When L12 Ni3Pt [Pm-3m] is calculated with PBEsol+DMFT, the highest long-lived on-site d-electron moment in the paramagnetic (PM) phase is 0.307 μB and the largest instantaneous d-shell magnetic moment is 1.054 μB. When a neutral Ni vacancy in SrMoNiP2 [I-4m2] (25-atom cell) is calculated with PBEsol+DMFT, the highest long-lived on-site d-electron moment in the paramagnetic (PM) phase is 0.161 μB and the largest instantaneous d-shell magnetic moment is 1.763 μB. When Li substituting for Zn in Y2Co2Zn [P4/mbm] (1 in 6) is calculated with PBEsol+DMFT, the highest long-lived on-site d-electron moment in the paramagnetic (PM) phase is 0.356 μB and the largest instantaneous d-shell magnetic moment is 1.457 μB. When ferroelectric LiNbO3 [R3c] is calculated with PBEsol+DMFT, the highest long-lived on-site d-electron moment in the paramagnetic (PM) phase is 0.015 μB and the largest instantaneous d-shell magnetic moment is 1.359 μB. When substitutional Co on the Mg site (Co_Mg) in akimotoite (MgO3Si) [R-3] (1 in 8) is calculated with PBEsol+DMFT, the highest long-lived on-site d-electron moment in the paramagnetic (PM) phase is 2.871 μB and the largest instantaneous d-shell magnetic moment is 2.893 μB. We ran PBEsol+DMFT on Co4PtNi8 [C2/m] and found that its highest long-lived on-site d-electron moment in the paramagnetic (PM) phase is 1.326 μB, its largest instantaneous d-shell magnetic moment is 1.775 μB and its quasiparticle mass enhancement is 2.819. When a neutral Fe-on-Sc antisite defect (Fe_Sc) in Fe4ScTa [F-43m] (24-atom cell) is calculated with PBEsol+DMFT, the highest long-lived on-site d-electron moment in the paramagnetic (PM) phase is 2.286 μB and the largest instantaneous d-shell magnetic moment is 2.619 μB. When neutral interstitial F (F_i) in CrF6InSc [C2] (27-atom cell) is calculated with PBEsol+DMFT, the highest long-lived on-site d-electron moment in the paramagnetic (PM) phase is 3.933 μB and the largest instantaneous d-shell magnetic moment is 3.961 μB.